Calculated properties

1. Sr2Au3In (space group Fmmm): r2SCAN meta-GGA worst-axis resistivity scaling figure of merit ρ0 × λ 22.3 ×10⁻¹⁶ Ω m²